Relaxed structures from a DFT study of these cases:
- the sublimation Zn2(C7H21N2SSi2)2(Me)2(s) → Zn2(C7H21N2SSi2)2(Me)2(g) (C7H21N2SSi2 has SMILES C[S+]([N-][Si](C)(C)C)[N-][Si](C)(C)C); molecular crystal
- the sublimation 1/2 Zn2(C7H21N2SSi2)2(Me)2(s) → ZnC8H24N2SSi2(g) (C7H21N2SSi2 has SMILES C[S+]([N-][Si](C)(C)C)[N-][Si](C)(C)C); molecular crystal
- solid Zn2(C7H21N2SSi2)2(Me)2 (C7H21N2SSi2 has SMILES C[S+]([N-][Si](C)(C)C)[N-][Si](C)(C)C); molecular crystal
- gaseous Zn2(C7H21N2SSi2)2(Me)2 (C7H21N2SSi2 has SMILES C[S+]([N-][Si](C)(C)C)[N-][Si](C)(C)C)
- gaseous ZnC8H24N2SSi2, the monomer of Zn2(C7H21N2SSi2)2(Me)2 (C7H21N2SSi2 has SMILES C[S+]([N-][Si](C)(C)C)[N-][Si](C)(C)C)

They can include metastable forms, forms that only their symmetry keeps from distorting, and reference structures, such as a clean host or a free molecule. Many lattices were held, and may come from another functional.

The crystal (ZnC8H24N2SSi2), relaxed in rev-vdW-DF2 with the lattice free:
{"group": "P2_1/c", "cell": {"a": 20.226, "b": 9.427, "c": 17.762, "beta": 113.34}, "sites": [["C", "4e", 0.0176, 0.1145, 0.4285], ["C", "4e", 0.0267, 0.6725, 0.7878], ["C", "4e", 0.0811, 0.0825, 0.9595], ["C", "4e", 0.1129, 0.5822, 0.6864], ["C", "4e", 0.1271, 0.1954, 0.5983], ["C", "4e", 0.159, 0.7184, 0.0328], ["C", "4e", 0.1661, 0.6693, 0.3115], ["C", "4e", 0.1995, 0.2286, 0.3244], ["C", "4e", 0.2983, 0.5729, 0.2071], ["C", "4e", 0.3031, 0.1724, 0.1382], ["C", "4e", 0.3464, 0.5842, 0.9131], ["C", "4e", 0.3582, 0.027, 0.9624], ["C", "4e", 0.3845, 0.7041, 0.6618], ["C", "4e", 0.4441, 0.0089, 0.7063], ["C", "4e", 0.4457, 0.2362, 0.904], ["C", "4e", 0.4873, 0.1906, 0.0877], ["H", "4e", 0.0026, 0.0708, 0.7255], ["H", "4e", 0.005, 0.6337, 0.138], ["H", "4e", 0.0061, 0.2499, 0.7586], ["H", "4e", 0.0246, 0.6398, 0.049], ["H", "4e", 0.0297, 0.0004, 0.4388], ["H", "4e", 0.0301, 0.7096, 0.8481], ["H", "4e", 0.0375, 0.0416, 0.976], ["H", "4e", 0.0652, 0.0645, 0.8932], ["H", "4e", 0.082, 0.2242, 0.6154], ["H", "4e", 0.0834, 0.0195, 0.1726], ["H", "4e", 0.0845, 0.6549, 0.6353], ["H", "4e", 0.1088, 0.7407, 0.4851], ["H", "4e", 0.1296, 0.0185, 0.9926], ["H", "4e", 0.136, 0.5913, 0.2639], ["H", "4e", 0.1405, 0.0833, 0.615], ["H", "4e", 0.1443, 0.6574, 0.0768], ["H", "4e", 0.1669, 0.563, 0.687], ["H", "4e", 0.1693, 0.6283, 0.3711], ["H", "4e", 0.1738, 0.2392, 0.1347], ["H", "4e", 0.1846, 0.1594, 0.8261], ["H", "4e", 0.1857, 0.1953, 0.2607], ["H", "4e", 0.1909, 0.6897, 0.5662], ["H", "4e", 0.2212, 0.6752, 0.3135], ["H", "4e", 0.2525, 0.6471, 0.1858], ["H", "4e", 0.2566, 0.2095, 0.3629], ["H", "4e", 0.2667, 0.0812, 0.1307], ["H", "4e", 0.2769, 0.036, 0.6996], ["H", "4e", 0.2885, 0.5663, 0.8778], ["H", "4e", 0.3017, 0.2373, 0.1892], ["H", "4e", 0.3174, 0.0236, 0.8989], ["H", "4e", 0.3289, 0.5916, 0.2734], ["H", "4e", 0.3306, 0.0103, 0.0043], ["H", "4e", 0.3357, 0.6397, 0.6311], ["H", "4e", 0.3582, 0.1302, 0.1572], ["H", "4e", 0.3584, 0.6975, 0.9269], ["H", "4e", 0.3787, 0.5412, 0.8811], ["H", "4e", 0.3951, 0.5634, 0.4707], ["H", "4e", 0.4021, 0.2482, 0.8426], ["H", "4e", 0.4097, 0.6694, 0.7263], ["H", "4e", 0.4225, 0.6799, 0.633], ["H", "4e", 0.432, 0.1229, 0.6949], ["H", "4e", 0.4647, 0.508, 0.273], ["H", "4e", 0.4679, 0.1664, 0.1361], ["H", "4e", 0.4732, 0.6086, 0.4104], ["H", "4e", 0.4782, 0.1656, 0.418], ["H", "4e", 0.481, 0.1494, 0.9005], ["H", "4e", 0.4841, 0.707, 0.8968], ["H", "4e", 0.4878, 0.518, 0.1865], ["N", "4e", 0.1723, 0.1702, 0.4595], ["N", "4e", 0.1742, 0.5383, 0.8658], ["N", "4e", 0.3184, 0.5502, 0.0495], ["N", "4e", 0.3471, 0.1717, 0.4836], ["S", "4e", 0.1451, 0.1232, 0.3629], ["S", "4e", 0.3736, 0.0097, 0.5098], ["Si", "4e", 0.0999, 0.2246, 0.4856], ["Si", "4e", 0.1197, 0.6537, 0.7881], ["Si", "4e", 0.3611, 0.6024, 0.1541], ["Si", "4e", 0.4095, 0.1989, 0.9847], ["Zn", "4e", 0.2128, 0.5976, 0.9864], ["Zn", "4e", 0.2746, 0.2154, 0.536]]}

A free molecule (16 C, 48 H, 4 N, 2 S, 4 Si and 2 Zn atoms), relaxed in rev-vdW-DF2:
76
pbc="F F F"
H -1.825 -1.758 0.483
H -2.658 -1.394 2.061
H -1.684 -2.904 1.888
H 0.549 -2.373 -0.847
H 1.52 -2.291 -2.386
H -0.139 -3.002 -2.409
H 4.051 1.078 0.089
H 3.162 1.874 1.405
H 3.851 0.257 1.655
H -2.743 3.158 0.284
H -2.96 2.629 -1.4
H -1.497 3.518 -0.929
H 1.753 -5.19 2.615
H 0.576 -4.767 1.347
H 0.287 -4.285 3.038
H 2.913 -3.475 -0.26
H 4.085 -3.752 1.049
H 3.834 -2.107 0.422
H 3.316 -1.285 3.448
H 3.403 -2.976 4.002
H 1.952 -2.004 4.334
H -2.105 2.825 4.385
H -2.442 1.097 4.126
H -2.862 2.284 2.866
H 0.538 0.438 4.743
H 1.827 1.128 3.723
H 0.954 2.162 4.879
H 1.128 3.281 1.565
H 0.238 4.176 2.818
H -0.567 3.762 1.286
H 2.28 3.979 -2.099
H 2.638 2.947 -0.694
H 0.981 3.549 -0.962
H 3.788 0.713 -2.601
H 3.539 1.819 -3.975
H 2.837 0.185 -4.013
H -0.696 2.535 -3.4
H 0.035 1.416 -4.579
H 0.662 3.072 -4.417
H -2.486 -2.837 -3.667
H -4.226 -2.821 -3.321
H -3.078 -3.338 -2.062
H -4.367 -1.236 -0.156
H -5.427 -0.597 -1.432
H -4.33 0.5 -0.564
H -3.292 1.363 -3.441
H -4.284 0.125 -4.253
H -2.523 0.157 -4.497
N 0.897 -1.595 1.261
N -0.494 0.54 1.594
N 0.79 0.417 -1.509
N -1.573 -0.593 -1.454
S -0.305 -0.988 2.166
S -0.194 -0.627 -2.308
Zn 1.662 0.078 0.304
Zn -1.316 1.042 -0.205
C -1.783 -1.854 1.578
C 0.515 -2.253 -1.94
C 3.346 0.902 0.918
C -2.217 2.753 -0.595
C 1.065 -4.403 2.265
C 3.323 -3.051 0.671
C 2.732 -2.208 3.583
C -2.11 2.023 3.628
C 0.839 1.327 4.168
C 0.142 3.398 2.042
C 1.885 3.169 -1.463
C 3.057 1.044 -3.357
C 0.255 2.215 -3.855
C -3.234 -2.622 -2.885
C -4.424 -0.514 -0.985
C -3.319 0.307 -3.751
Si 1.982 -2.786 1.958
Si -0.415 1.8 2.847
Si 1.491 1.687 -2.539
Si -3.102 -0.843 -2.278

A free molecule (8 C, 24 H, 2 N, 1 S, 2 Si and 1 Zn atoms), relaxed in rev-vdW-DF2:
38
pbc="F F F"
H -1.161 4.045 0.061
H 0.612 3.964 0.202
H -0.151 3.964 -1.407
H -2.251 -0.959 -1.495
H -2.285 -2.361 -0.344
H -1.262 -2.444 -1.83
H 1.309 -2.779 -2.745
H 2.368 -2.04 -3.962
H 0.622 -1.686 -3.974
H 1.247 1.39 -3.847
H 2.997 1.053 -3.816
H 2.256 2.04 -2.533
H 3.489 0.09 -0.418
H 4.159 -0.99 -1.666
H 3.057 -1.636 -0.429
H -2.427 1.49 4.067
H -3.066 1.737 2.423
H -1.446 2.338 2.848
H -3.568 -1.349 2.116
H -2.948 -1.612 3.765
H -2.232 -2.494 2.402
H 0.867 0.301 3.393
H 0.613 -1.439 3.124
H -0.111 -0.647 4.542
N 0.356 -0.025 -1.24
Zn -0.338 1.665 -0.324
N -1.03 0.086 0.773
S -0.292 -1.031 -0.144
C -0.253 3.6 -0.374
C -1.674 -1.784 -1.053
C 1.492 -1.855 -3.319
C 2.1 1.167 -3.186
C 3.258 -0.764 -1.074
C -2.156 1.509 2.999
C -2.654 -1.522 2.706
C 0.129 -0.513 3.474
Si 1.784 -0.384 -2.181
Si -1.412 -0.126 2.465

A free molecule (8 C, 24 H, 2 N, 1 S, 2 Si and 1 Zn atoms), relaxed in rev-vdW-DF2:
38
pbc="F F F"
H -0.719 1.195 3.766
H 1.025 1.552 3.784
H -0.131 2.769 3.177
H 2.345 -0.254 -2.319
H 2.125 1.309 -1.423
H 1.175 0.977 -2.933
H 2.633 -2.842 -1.437
H 3.415 -3.721 -0.109
H 3.853 -2.024 -0.428
H 3.165 -1.29 2.555
H 2.715 -2.983 2.877
H 1.557 -1.674 3.214
H 0.604 -4.43 0.976
H -0.196 -3.468 -0.287
H -0.543 -3.144 1.428
H -1.754 3.89 -0.028
H -2.643 2.749 1.008
H -3.464 3.524 -0.368
H -0.978 3.063 -2.964
H -2.687 2.705 -3.314
H -1.452 1.46 -3.583
H -3.493 -0.038 -0.122
H -2.968 -0.549 -1.743
H -4.245 0.676 -1.571
N 1.106 -0.565 0.36
Zn 0.253 0.954 1.431
N -0.479 1.104 -0.472
S 0.326 -0.196 -1.014
C 0.094 1.693 3.215
C 1.637 0.538 -2.037
C 3.015 -2.739 -0.408
C 2.337 -2.014 2.514
C 0.254 -3.417 0.718
C -2.51 3.089 -0.031
C -1.753 2.281 -2.911
C -3.293 0.318 -1.145
Si 1.662 -2.169 0.772
Si -1.988 1.674 -1.145
